Calculated properties

CaAuIn (space group Pnma), (100) surface, 3.6 Å film
functional: v2-sregTM
vacuum work function: 2.95 eV

AgAl₄Ge₂La (space group R-3m)
functional: DFT (PBEsol)
average volume per atom: 20.5 Å³/atom

MgCd3S3Se (space group Cm)
functional: hybrid DFT (HSE06)
average volume per atom: 25.6 Å³/atom

Ni3Ge4 (space group C2/m), (001) surface, 4.7 Å film
functional: HISS
remark: doubtful: it includes the strain energy of another functional's geometry
specific surface energy: 1.24 J/m²

MgSc₄Y₅ (space group P4/mmm), neutral Y-site vacancy (VY) (site 3 of 3), 40-atom cell
functional: DFT (PBEsol)
average nearest-neighbor outward relaxation at the defect site: -0.036 Å
maximum host-atom displacement: 0.141 Å

Sb₃Ti₅ (space group P6₃/mcm), W atom occupying a Ti lattice site (WTi) (8-fold site), 1 in 20
functional: DFT (r2SCAN)
cell length a: 8.037 Å
c: 5.420 Å
avg. dopant–NN distance (8 neighbors): 2.816 Å
relative change in volume per atom: -0.184 %

Pd₄PtRuSc₈Zn₂ (space group C2/m)
functional: hybrid DFT (HSE06)
calculated band-gap energy: 0.00 eV

CaCuIn2 (space group Cmcm), (010) surface, 16.0 Å film
functional: DFT (PBEsol)
specific surface energy: 0.72 J/m²

ordered Ta₀.₇₅Nb₀.₂₅P (space group Pmm2), neutral P-site vacancy (VP) (site 2 of 4), 32-atom cell, from the pure elements
functional: hybrid DFT (HSE06)
remark: doubtful: it includes the strain energy of another functional's geometry
formation energy: 4.65 eV

Al₄Co₃Mn (space group P4/mmm)
functional: PET-OMat-S (machine-learned potential)
average volume per atom: 11.9 Å³/atom

Hf₂Ni₁₂P₇ (space group P-6)
functional: DFT (r2SCAN)
N(E) within ~0.4 eV of EF: 0.445 states/eV per atom

In₅NP₂Sb₂ (space group R3m)
functional: PET-OMat-S (machine-learned potential)
bulk modulus B0: 47 GPa

Cd₅Mg₃S₆Se₂ (space group Cm), neutral Li interstitial (Liᵢ), 32-atom cell, from the pure elements
functional: hybrid DFT (HSE06)
remark: doubtful: it includes the strain energy of another functional's geometry
formation energy: 0.65 eV

Pt5S5Se3Te2 (space group P3m1), neutral H interstitial, 45-atom cell
functional: DFT (LDA)
N(E) within ~0.4 eV of EF: 0.258 states/eV per atom

Ga₃RhSn₂Y₃ (space group P-62m)
functional: PET-MAD-S 1.6 (machine-learned potential)
average volume per atom: 21.7 Å³/atom

La2PdZnAs2O2 (space group P-4m2), Se substituting for As, 1 in 8
functional: optB88-vdW
remark: doubtful: it includes the strain energy of another functional's geometry
ΔE_sub: -1.01 eV

Ir₂SSb₂Te (space group P2₁)
functional: MACE-MPA-0+D3(BJ) (machine-learned potential)
Voigt–Reuss–Hill shear modulus: 79.21 GPa
Young's modulus (Voigt–Reuss–Hill average): 202.6 GPa
ω_max(Γ) of the simulation cell: 303.9 cm^-1
IrSbTe–IrSbS mixing energy (P213 endmembers as reference): 54.12 meV atom⁻¹
Voigt-Reuss-Hill Poisson ratio ν_VRH: 0.279
polycrystalline longitudinal sound velocity: 4.899 km s⁻¹

Ge₄Ni₃PdPt₄ (space group I-42m)
functional: DFT (PBEsol)
heat of formation: -0.41 eV atom⁻¹

BiGaSnTe (space group R3m)
functional: rVV10
remark: without LO-TO splitting
maximum zone-center phonon frequency (no LO-TO splitting): 213 cm^-1

Ag₂AuS₂ (space group I4/mmm)
functional: vdW-DF-cx
N(E) within ~0.4 eV of EF: 0.224 states/eV per atom

CaO₄Sb (space group P-1), S atom occupying an O lattice site (SO) (site 2 of 4), 1 in 16
functional: hybrid DFT (HSE06)
calculated widest DOS gap near the Fermi level EF: 4.126 eV
calculated occupied-unoccupied gap: 4.126 eV

Ir₂MgSc₃ (space group P4/mmm), (110) surface, 4.4 Å film
functional: HSEsol+SOC
calculated band-gap energy: 0.00 eV

F₆NaRb₂Ru (space group Fm-3m), (110) surface, 12.0 Å film
functional: DFT (PBEsol)
net magnetization: 0.10 μB/atom

ordered Hf₀.₇₅Ti₀.₂₅N (space group Cmmm), Zr atom occupying a Hf lattice site (ZrHf) (site 2 of 2), 8.33% Zr
functional: DFT (r2SCAN)
N(E) within ~0.4 eV of EF: 0.374 states/eV per atom

AgINi₂O₆ (space group R3)
functional: DFT (PBEsol)
remark: doubtful: the moment doesn't fit the electron count, so bands are partly filled on this k-mesh
calculated occupied-unoccupied gap: 0.000 eV

La₄PoTe₃ (space group Pm-3m), Sn atom occupying a Po lattice site (SnPo), 1 in 4
functional: DFT (PBEsol)
N(E) within ~0.4 eV of EF: 0.676 states/eV per atom

Ge₂NSc₂Ti₂ (space group I4/mmm), (100) surface, 6.0 Å film
functional: DFT (LDA)
vacuum work function: 3.80 eV

CoNi₃Pt₂ (space group Cm), (010) surface, 3.9 Å film
functional: DFT (r2SCAN)
specific surface energy: 2.22 J/m²

ordered Sn₀.₂₅Ge₀.₇₅ (space group R3m), neutral Ge-site vacancy (VGe) (site 4 of 6), 32-atom cell, Ge-rich
functional: PET-OMat-S (machine-learned potential)
formation energy: 2.26 eV

Sc3In3Ga2N8 (space group Cm), neutral In vacancy (site 2 of 3), 48-atom cell, from the pure elements
functional: DFT (r2SCAN)
formation energy: 4.79 eV

anticotunnite Li₂O, Cr atom occupying a Li lattice site (CrLi) (3-fold site), 1 in 32
functional: LAK
cell spin magnetic moment: 5 μ_B
max. atomic spin moment ms: 4.324 μ_B

La2CoPtGe4 (space group Amm2)
functional: SevenNet-0 (machine-learned potential)
average volume per atom: 20.5 Å³/atom